Simulation summary

1. gaseous Ti(NMe2)2, name: bis(dimethylamido)titanium: binary-encounter-Bethe (BEB) theory on G0W0 levels//ωB97X-D3(BJ) (remark: not checked against measurements) electron-impact TICS at 8 eV 0.456 Å², electron-impact TICS at 10 eV 1.60 Å², electron-impact TICS at 12 eV 2.90 Å², electron-impact TICS at 15 eV 5.18 Å², electron-impact TICS at 20 eV 10.0 Å², electron-impact TICS at 30 eV 16.7 Å²
2. polar Pca2₁ phase of ZrO₂ with 3.12 cat.% Be and compensating vacancies on 1.56% of O sites, (001) film at +2% biaxial strain, one quasi-random Zr31BeO63 cell, lowest unconstrained path found for polarization reversal in 32 formula units: PBEsol (remark: not checked against measurements; the path passes a structure below both polar states; the saddle is unconfirmed) transition-state energy for polarization switching, relative to the initial polar state 9.0 meV per formula unit
3. hexagonal lanthanum oxide (space group P-3m1), (Zr_La + N_O) complex, in its lowest form at each charge: HSE06 (remark: not checked against measurements) formation energy change ΔE_form at the VBM for defect charge -2 and a -1.5% hydrostatic change in cell volume 15 meV, formation energy change ΔE_form at the VBM for defect charge -2 and a +1.5% hydrostatic change in cell volume -32 meV, formation energy at -2% (001) biaxial strain relative to the unstrained crystal, charge state -2, Fermi level at the valence band maximum -40 meV, E_form(ε = -1%) − E_form(ε = 0), uniaxial σ ∥ [100], q = -2, EF = EV, lowest-energy orientation -93 meV, E_form(ε = +1%) − E_form(ε = 0), uniaxial σ ∥ [100], q = -2, EF = EV, lowest-energy orientation -109 meV
4. AlH₃I* dissociating to AlH₃* + I* on Al/Cu-terminated η2-CuAl(001) (b < c < a): rev-vdW-DF2 (remark: this method missed its lab check) activation energy from the adsorbed reactant 0.41 eV
5. 4H-SiC (space group P63mc), B on C's site next to Sc on Si's site, 4H polytype, charge -1, spin 1/2, on the hexagonal site of C and the quasi-cubic site of Si, about Cs symmetry, nucleus: Si with 4 C at 1.88 to 1.89 Å, 3.28 Å from the atom with the most spin: HSE06 (remark: the isotropic part lacks core polarization) ²⁹Si principal hyperfine coupling constant (smallest in magnitude) -13.1 MHz, median-magnitude eigenvalue of A(²⁹Si) -13.4 MHz, ²⁹Si A-tensor eigenvalue of greatest magnitude -15.6 MHz
6. HfZrO₄ (HZO) (space group P2₁), Re_Hf center, an ordered alloy: DD-RSH-CAM (remark: spin-orbit coupling matters here, and is left out; less sure for a partly filled d or f shell; a charge may not be stable) (3+/2+) CTL above the VBM 2.09 eV, (3+/2+) CTL below the CBM 4.63 eV, (2+/+) CTL above the VBM 2.32 eV, (2+/+) CTL below the CBM 4.40 eV
7. β-gallium oxide (space group C2/m), (F_O + Ca_Ga) complex, charge +1, spin 1/2, on the O site with 3 Ga at a mean 1.91 Å and the Ga site with 6 O at a mean 2.00 Å, about C1 symmetry, nucleus: O with 3 Ga at 1.84 to 1.97 Å, 2.79 Å from the atom with the most spin: DD-PBE0 on HSE06 geometries ¹⁷O hyperfine coupling (Axx + Ayy + Azz)/3 -13.6 MHz, anisotropic part b of the ¹⁷O hyperfine interaction (A∥ = a_iso + 2b) -10.6 MHz, ¹⁷O NQCC 4.24 MHz, site spin magnetisation (Voronoi-cell integration) 0.058 electrons
8. zinc-blende GaAs (space group F-43m), Sn on As's site, charge 0, spin 1/2, about C1 symmetry, nucleus: Ga with 3 As at 2.45 to 2.46 Å and 1 Sn at 2.54 Å, 2.54 Å from the atom with the most spin: HSE06 (remark: probably depends on the cell's size; sensitive to the k-mesh; rough, as it's sensitive to the k-mesh; the isotropic part lacks core polarization) smallest-magnitude principal value of the ⁶⁹Ga hyperfine tensor -42.5 MHz, ⁶⁹Ga principal hyperfine coupling constant (second largest in magnitude) -43.0 MHz, largest-magnitude principal value of the ⁶⁹Ga hyperfine tensor -45.3 MHz
9. PbZrO₃ (lead zirconate) (space group Pbam), Mn_Zr center: r2SCAN with HSE06 band edges (remark: the carriers may be the host's own; a charge may not be stable; a further charge may be stable; this method missed its lab check) highest thermodynamically stable charge state 3 e
10. a-Ga-Zn-O (cation ratio Ga:Zn = 1:2), Zn atom (bonded to 4 O; 3.41 Å from the defect) at interstitial H (charge +1; as a hydroxyl; nearest metals Ga at 2.5 Å, Zn at 2.5 Å, Zn at 2.8 Å, Ga at 3.0 Å and Zn at 3.3 Å): LAK on r2SCAN geometries (remark: such values missed their lab check; a learned potential made the glass; includes a lasting rearrangement of the glass) ⁶⁷Zn quadrupolar coupling constant C_Q 41.0 MHz
11. reaction Ta(N(CH3)2)5(NH3)* → Ta(HN(CH3)2)(N(CH3)2)4(NH2)* on N-terminated ε-TaN(10-11): r2SCAN+rVV10//rev-vdW-DF2 (remark: this method puts whole depositions too far uphill) reaction energy with each species adsorbed separately -0.99 eV
12. β-Si₃N₄(0001) with surface densities of 6.0 nm⁻² for NH₂ and 6.0 nm⁻² for NH, band of the wag of NH2 bonded to Hf and Si (the 2nd highest in wavenumber of 3 such; one mode per cell) at the reacting site after the step N-H* + HfCl4 → N-HfCl3* + HCl, 1.5 nm² cell: r2SCAN+rVV10 (remark: not checked against measurements; the product may have lower forms) IR band intensity per simulation cell (electric field along the surface normal) 38 km/mol
13. Hf (hafnium) (space group P6₃/mmc), vacancy-assisted gold migration, on Hf's site, paired with a vacancy of Hf: RPBE on r2SCAN geometries (remark: not checked against measurements) barrier to migration parallel to the (001) plane 0.74 eV, upper bound on the barrier to 3D long-range migration, Em 0.87 eV, highest transition-state energy among the impurity hops, referenced to the ground-state impurity–vacancy complex 0.68 eV, solute–vacancy binding energy (positive = attractive) 0.12 eV
14. the aqueous cleavage of the W-N bond of WO2(OH)-NHWO2OH (a cluster model of the oxidised surface of a nitride of W) by OH⁻, 3 further explicit waters, etchant at 1 mol/L, hydrolysis: ωB97M-V/C-PCM//B3LYP-D4 (remark: this method missed its lab check; includes the metal's uptake of water; the metal may hold too few waters; forms with a further bridge, which can be much lower, were left out) ΔG of the reactant complex vs. separated reactants (25 °C) -147.8 kJ/mol, transition-state Gibbs energy with respect to the separated reactants (W–N scission, 25 °C) -137.2 kJ/mol, ΔG(separated reactants → product complex) at 25 °C -220.6 kJ/mol
15. amorphous In-Ga-Zn-O (In:Ga:Zn = 2:1:2), O atom (neighbours Ga at 1.83 Å (which has 3 O), Zn at 1.96 Å (4 O), In at 2.12 Å (5 O); 3.17 Å from the defect) at an O vacancy holding one H (charge 0; as H on metal; the missing O was bonded to 2 Ga and 1 Zn; nearest metals Ga at 1.7 Å, Zn at 1.9 Å, Ga at 2.3 Å, Zn at 3.0 Å and In at 3.4 Å): LAK on r2SCAN geometries (remark: not checked against measurements; a learned potential made the glass; it may ionize in a larger cell; this form is never the stable one in HSE06) isotropic ¹⁷O hyperfine constant a_iso -65.6 MHz, smallest-magnitude ¹⁷O A-tensor principal component -56.1 MHz, oxygen-17 principal hyperfine parameter A of intermediate magnitude -56.8 MHz, principal ¹⁷O hyperfine coupling constant of largest magnitude -83.7 MHz
16. TaAl₃ (tantalum trialuminide) (space group I4/mmm), D022 structure, in shear on (001) along [010], other stresses relaxed: PBEsol (remark: past the first instability in r2SCAN) true shear stress at a shear strain of 24.5% 17.3 GPa, true shear stress at a shear strain of 28% 17.8 GPa, true shear stress at a shear strain of 31.5% 17.4 GPa
17. a-In-Sn-Zn-O (In:Sn:Zn = 4:1:1) containing an H_i defect, mean over sites: HSE06 (remark: a learned potential made the glass; not checked against measurements; some of its traps are shallow in r2SCAN, and may ionise in a larger cell) energy of a hydroxyl with two nearby trapped electrons relative to the hydride in charge state -1 -0.55 eV
18. monoclinic HfO2 (space group P21/c), S on O's site next to Ta on Hf's site, charge 0, spin 1/2, on the O site with 3 Hf at a mean 2.08 Å, about C1 symmetry, nucleus: O with 1 Ta at 2.11 Å and 3 Hf at 2.14 to 2.25 Å, 2.11 Å from the atom with the most spin: DD-PBE0 on HSE06 geometries (remark: the sign means little, as η is near 1) ¹⁷O NQCC -0.85 MHz
19. zircon (ZrSiO₄), (v_O + N_O) complex, in its lowest form at each charge: DD-r2SCAN (remark: the spin is unsure; the pair may not be bound; not checked against measurements) charge-state -3 relaxation volume, Fermi level pinned to the valence band edge 6.3 Å3, relaxation volume in charge state -3 with the Fermi level at the conduction band minimum -6.6 Å3, rate of change of the formation energy with equibiaxial tensile strain in (001), charge -3, Fermi level at the top of the valence band -19 meV/%, strain derivative of the defect formation energy for uniaxial stress along [100] (tensile strain positive), charge state -3, EF at the VBM, minimum over defect orientations -24 meV/%, formation energy change per unit tensile strain under [100] uniaxial stress, highest value over orientations, q = -3, EF at the valence band maximum 6 meV/%
20. MoO₂I/MoSi₂(110) (tetragonal phase, Mo/Si-terminated): rev-vdW-DF2 shortest adsorbate-to-substrate Mo–Si bond distance 2.39 Å, shortest Mo_ads–Mo_surf distance 2.93 Å, shortest adsorbate-to-substrate I–Mo bond distance 3.00 Å, shortest adsorbate-to-substrate O–Mo bond distance 2.08 Å, d(Mo–I) in the adsorbate 2.88 Å, longest Mo–O bond in the adsorbed species 1.86 Å
21. chlorinated rutile TiO2(110), with 2.6 terminal Cl and 2.6 bridging Cl per nm², Ru atom (bonded to 4 O) of intact adsorbed RuO4, coverage 0.87 per nm²: HSE06 ΔSCF on r2SCAN+rVV10 geometries (remark: its lab check passed, but had no case like this; its calibration, in a metal, may not carry over; less sure, as electrons probably drifted into a level that the hole pulls down; functionals disagree widely; less sure for a transition metal in a compound) binding energy Eb of the ruthenium 3d5/2 level with respect to the vacuum level of the surface without adsorbates (calibrated to one measured line) 294.34 eV
22. tetragonal (P42/nmc) HfO2 with Y on 3.12% of the cation sites and H on 1.56% of the anion sites, stress-free, one quasi-random Hf31YO63H cell: HSE06 (remark: not checked against measurements; the tetragonal cell is distorted, and is tetragonal only on average) pseudocubic short-axis length 5.078 Å, intermediate-length cell edge in the pseudocubic setting 5.085 Å, longest edge of the pseudocubic cell 5.226 Å
23. amorphous TiSi2O6, reaction Si-O + NH3 → Si-NH2 + H-O of one molecule with one Si-O bond, at one 1.66 Å bond picked for a low transition state, with the attacked Si bonded to 4 O, and the leaving O to 1 Si and 1 Ti at an angle of 142° to the bond, in the product: r2SCAN+rVV10 (remark: a learned potential made the glass; other bonds change too) r(Si_attacked–O_leaving) 2.90 Å, r(Si_attacked–N_molecule) 1.73 Å, distance of the transferred hydrogen atom from the molecule's nitrogen atom 2.50 Å, distance d(O–H) between the leaving and transferred atoms 0.99 Å
24. the reaction Ru(acac)3* → Ru(acac)2* + acac* on Ru(10-15) precovered with 5.9 Al per nm², 1.69 nm² cell, acac: acetylacetonate: optB88-vdW//rev-vdW-DF2 (remark: the same calculation in rev-vdW-DF2 missed its lab check on clean surfaces' barriers; a lower path, on which other bonds change too, may exist; the clean surface was searched harder than the layer; it binds differently on the clean surface) ΔEa,app (covered − clean), with gas-phase reference states 3.39 eV
25. amorphous-phase SrTiO₃, reaction Ti-O + H2 → Ti-H + H-O of one molecule with one Ti-O bond, at one 1.99 Å bond picked as typical, with the attacked Ti bonded to 5 O, and the leaving O to 2 Ti and 2 Sr at angles of 86°, 97° and 101° to the bond, at the transition state: r2SCAN+rVV10 (remark: a learned potential made the glass; other bonds change too; reducing the cations instead may be far more favourable) r(Ti_attacked–O_leaving) 3.29 Å, interatomic distance from the attacked Ti center to the attacking H of the reacting molecule 2.25 Å, internuclear distance r between the attacking and transferred H atoms of the molecule 0.85 Å, distance d(O–H) between the leaving and transferred atoms 1.38 Å
26. Nb (space group Im-3m), Ir on Nb's site at the 1/2⟨111⟩ screw dislocation, Burgers vector 1/2⟨111⟩, line along ⟨111⟩, one defect per 8.5 Å of line: RPBE on PBEsol geometries (remark: the same calculation in r2SCAN missed its lab check in other metals; only the best place tried, as it's hardly bound or is repelled) binding energy to the dislocation (positive = attractive) -0.06 eV
27. Pd-doped stepped Mo(321) (one dopant atom on the Mo site 4.0 Å below the surface): rev-vdW-DF2 signed vertical distance of Pd above the clean slab's top atoms -3.96 Å, Pd off-centering distance 0.06 Å, distance between Pd and the closest Mo atom 2.73 Å, Pd Bader charge -0.81 e, greatest distance moved by a host atom 0.09 Å
28. CoCl2 adsorbed on Al/Co-terminated CoAl(110) precovered with 17.6 Co per nm², 0.91 nm² cell: rev-vdW-DF2 (remark: it may split as it lands) q_ads (Bader) -0.58 e, adsorption-induced work function change 0.11 eV, top harmonic vibrational frequency of the adsorbed species 342 cm^-1
29. a free-standing (001) film of 6 cation layers cut from monoclinic (P21/c) ZrO2, 2×1 cell, bare, doped with 2 Nd for Zr and 1 O vacancy per 54 Å² cell, dopants in the second cation layer: r2SCAN on r2SCAN+rVV10 geometries (remark: not checked against measurements; includes a lasting rearrangement of the host) Nd substitution energy, hexagonal Nd₂O₃ consumed and monoclinic ZrO₂ produced -0.231 eV per Nd, change in E_vac(dopant side) − E_vac(far side) due to doping -0.51 eV
30. amorphous In-Ga-Zn-O (In:Ga:Zn = 3:1:2), In atom (bonded to 5 O and 1 H; to 6 O without the defect; 2.16 Å from the defect) at an O vacancy with one H 2.0 Å away (charge -1; as H on metal; the missing O was bonded to 3 In; the metals nearest to the vacant site are In at 1.7 Å, In at 1.7 Å, In at 2.2 Å, Ga at 3.6 Å and Ga at 3.6 Å): HSE06 on r2SCAN geometries (remark: such values missed their lab check, which had only other elements; a learned potential made the glass; metals trap two of the electrons, and in HSE06 such forms are almost never as stable as charge +1) ¹¹⁵In quadrupole coupling C_Q (eQV_zz/h) -131 MHz
31. bare ZrN(100) surface, ordered monolayer of the carboxylic acid C7H6O2 (R-COOH → RCOO* + ½ H2, R = phenyl), 4.77 molecules per nm², 2 per cell: BEEF-vdW on rev-vdW-DF2 geometries (remark: not checked against measurements) ΔE_rxn per molecule (vs uncoated surface + gas, negative if favourable) -3.08 eV, work function Φ of the uncoated substrate 2.71 eV
32. gaseous Mo(NH3), name: amminemolybdenum: binary-encounter-Bethe (BEB) theory on G0W0 levels//ωB97X-D3(BJ) (remark: not checked against measurements; a ground state's spin is unsure) electron-impact TICS at 50 eV 11.9 Å², electron-impact TICS at 70 eV 11.9 Å², electron-impact TICS at 100 eV 11.1 Å², electron-impact TICS at 200 eV 8.50 Å², electron-impact TICS at 500 eV 4.88 Å², electron-impact TICS at 1000 eV 2.93 Å²